Simulation summary

the extrinsic stacking fault on (1 1 1) with displacement vector 1/6[1 1 -2] on each of two planes in fcc Ir / RPBE (remark: not checked against measurements) / stacking fault energy: 0.337 J/m²